DFT results

Ga3In5Ni4 (space group P-43m) by PBEsol (remark: doubtful) -> average DOS within approximately ±0.4 eV of the Fermi level 0.396 states/eV per atom
VTa3Ti4C8 (space group C2/m), +2.4% uniaxial strain along [001] by rVV10 (remark: doubtful: the average over energy may be far from the value at the Fermi level itself, and can even change the other way) -> average DOS within approximately ±0.4 eV of the Fermi level 0.358 states/eV per atom
ScB7P8 (space group Pmm2) by PBE+D3(BJ) -> average DOS within approximately ±0.4 eV of the Fermi level 0.187 states/eV per atom
Nb8C3N5 (space group Amm2), +2.25% uniaxial strain along [010] by r²SCAN+rVV10 -> average DOS within approximately ±0.4 eV of the Fermi level 0.415 states/eV per atom
In5CdLi6 (space group P3m1) by PBE+D3(BJ) (remark: doubtful) -> average DOS within approximately ±0.4 eV of the Fermi level 0.148 states/eV per atom
CoW3Ge2Si6 (space group C2/m) by PBE -> average DOS within approximately ±0.4 eV of the Fermi level 0.314 states/eV per atom
GeSiCSn (space group P3m1) by r2SCAN -> average DOS within approximately ±0.4 eV of the Fermi level 0.129 states/eV per atom
Co8Ta3Ti (space group P3m1), +1.5% uniaxial strain along [0001] by LDA -> average DOS within approximately ±0.4 eV of the Fermi level 1.402 states/eV per atom, E_strained − E_unstrained 2.823 meV atom⁻¹, uniaxial stress σ (positive in tension) 5.427 GPa
Ga4Au4SSe7 (space group P3m1) by r²SCAN+D4 -> average DOS within approximately ±0.4 eV of the Fermi level 0.310 states/eV per atom
Ti4Co7Ge6 (space group Im-3m), +1% uniaxial strain along [111] by PBEsol (remark: doubtful) -> average DOS within approximately ±0.4 eV of the Fermi level 0.621 states/eV per atom
Ag2CuAl9 (space group P4/mmm) by r2SCAN -> average DOS within approximately ±0.4 eV of the Fermi level 0.346 states/eV per atom
Ti3W3C2N4 (space group P3m1) by revPBE (remark: doubtful) -> average DOS within approximately ±0.4 eV of the Fermi level 0.409 states/eV per atom